First-principles data

crystal, symmetry, case, theory, remark, static relative permittivity, experiment
chalcopyrite zinc silicon nitride, -, "biaxial ε∥ = +1.2%, (001) plane", DFT-PBEsol, -, 10, -
Sc4Cu4O4SSe3, P4mm, -, DFT-PBEsol, -, 33, -
double perovskite strontium aluminum tantalate, -, "biaxial ε∥ = +3%, (110) plane", DFT-PBEsol, -, 37, unstrained Sr2AlTaO6 (Fm-3m): static permittivity = 12
KCdSbCl6, P312, -, DFT-PBEsol, -, 11, -
CaGeO5Si, #15, -, DFT (r2SCAN), -, 11, -
FH2MgRb, #123, -, r2SCAN+D4, -, 8, -
MgZn2CdTe2Se2, Pm, -, DFT-PBEsol, doubtful, 11, -
NaICl2, P63/mmc, -, r2SCAN+D3(BJ), -, 7, -
SnHfSi2O7, C2, -, DFT (r2SCAN), -, 31, -
AgInS5Zn3, #1, at a pressure of 4 GPa, DFT (r2SCAN), -, 8, -
Bi2HfO6Sr, #146, -, r2SCAN+D3(BJ), -, 37, -
Ge3O2Se4, #1, "biaxial ε∥ = +1.2%, (010) plane", DFT (r2SCAN), -, 10, -